Formula, Space group, Functional, Magnetic moment per atom [μ_B/atom]
TiScSb, "P4/nmm, #129", r2SCAN+rVV10, 0.0